First-principles data

[harmonic transition-state theory on r2SCAN+rVV10//rev-vdW-DF2] bond-breaking step O₃* → O₂* + oxygen adatom on ruthenium (0001) with a preadsorbed CH₂CHCHCH₂ density of 2.0 nm⁻², 1.02 nm² cell (remark: the same calculation in rev-vdW-DF2 missed its lab check on clean surfaces' barriers; an adsorbed state may be short-lived; no saddle, as the path falls straight to the products; may be too fast, as any rise to the separated fragments isn't counted; a reactant or product has no intact minimum; further bonds break past the saddle): log10 of the backward rate constant in site⁻¹ s⁻¹ at 300 °C and unit coverages = -13.7
[harmonic transition-state theory on optB88-vdW//rev-vdW-DF2] reaction Ir(EtCp)(cod)* → Ir(cyclo[CH2CH2CHCHCH2CHCHCH])(EtCp)* + H* on Ir(100), cod: 1,5-cyclooctadiene (remark: the same calculation in rev-vdW-DF2 missed its lab check on barriers; an adsorbate's ring lies on the surface, and has nearly left its metal): log10 of the backward rate constant in site⁻¹ s⁻¹ at 300 °C and unit coverages = -16.4
[harmonic transition-state theory on optB88-vdW//rev-vdW-DF2] adsorbate reaction HCl* + O* ⟶ OH* + Cl* on the (100) surface of rhodium (remark: the same calculation in rev-vdW-DF2 missed its lab check on barriers; no saddle, as the path falls straight to the products; a reactant or product has no intact minimum): log10 of the backward rate constant in site⁻¹ s⁻¹ at 300 °C and unit coverages = -0.5